Computed values

When Al2AuBaGe [I4mm, tetragonal] is calculated with r2SCAN, the density of electronic states g(E) within roughly 0.2 eV on either side of the Fermi level is 0.276 states/eV per atom, the directionally averaged bare plasma frequency is 3.857 eV, the basal-plane Drude plasma energy ħω_p is 4.509 eV, the c-axis unscreened plasma energy is 1.994 eV, the product of resistivity and electron mean free path, averaged over directions is 23.45 10⁻¹⁶ Ω m² and the basal-plane ρλ is 17.41 10⁻¹⁶ Ω m².
When GaInCs2Se4 [C2, monoclinic] is calculated with SCAN+rVV10, the formation energy is -1.08 eV atom⁻¹.